At the transition-state theory on HSE06-D3(BJ)//r²SCAN+rVV10 level, the reaction O-H* + Hf(MeCp)2Me(OMe) → O-Hf(MeCp)2Me* + MeOH (Hf(MeCp)2Me(OMe) = methoxo(methyl)bis(methylcyclopentadienyl)hafnium) at a full inhibitor layer of acetylacetone (enol) (bound by Hacac + OH* → C5H7O2* + H2O; 3.3 per nm²) on amorphous HfO2 with 6.7 OH per nm² (1.19 nm² cell, gas at 10 Pa) (remark: not checked against measurements; a higher saddle may lie on the way; a lower path may exist; a spectator ligand has slipped on or left its metal; a surface atom is drawn up, over an unknown barrier; an unconfirmed saddle; one patch of a glass that a learned potential made; with estimated vibrations) shows a log10 of the net rate per site in s⁻¹, ignoring competing reactions (150 °C) of -34.8, a log10 of the net rate per site in s⁻¹, ignoring competing reactions (250 °C) of -29.0 and a log10 of the net rate per site in s⁻¹, ignoring competing reactions (350 °C) of -25.0.

At the DFT-HSE06 level, N vacancy close to the Si(001)/Si3N4 interface (0.3 Å into the amorphous Si3N4 from interface 1, at a site bonded to 3 Si) (remark: one site in one model; the carrier is trapped on other atoms nearby; the defect moves or rebonds away from this site) shows a net spin moment (charge state 0) of 1 μB, a shortest distance across the vacancy, Si-Si (charge state 0) of 2.54 Å and a largest Hirshfeld spin of one atom, on Si (charge state 0) of 0.41 μB.